DFT results

When LiBC4N4 (P-43m) is measured, the density is 1.228 g/cm³ (cubic, calculated from X-ray cell). At the hybrid DFT (HSE06) level, LiBC4N4 in P-43m shows a computed lowest direct bandgap of 8.19 eV, a mass per unit volume of 1.22 g cm⁻³ and a signed distance to the hull of all other phases (positive above) of 448 meV/atom.
At the r2SCAN+U level, IrPt2CoO6 in No. 74 shows an elastic shear modulus of 80 GPa and an elastic modulus (E) of 214 GPa.
According to DFT (r2SCAN), MoNbCa2O6 in No. 14 has a mass per unit volume of 5.00 g cm⁻³ and a crystal binding energy relative to isolated atoms of 6.23 eV per atom.
According to hybrid DFT (HSE06), PtRaF6 in No. 166 has a computed band gap of 4.8 eV.
At the DFT (r2SCAN) level, GaPdIrMg in No. 216 shows a V/N of 14 Å³ per atom.
At the r2SCAN+U+rVV10 level, WCoCsCl6 in No. 51 shows a computed band gap of 2.6 eV.
Experiment gives KNiF3 (Pm-3m) a band gap of 6.2 eV (cubic perovskite, approximate value). At the PBE0 level, cubic perovskite potassium trifluoronickelate shows a computed band gap of 7.0 eV.
According to DFT (r2SCAN), rubidium hexafluorobismuthate in No. 194 has a net spin moment of 0.0 Bohr magnetons per atom.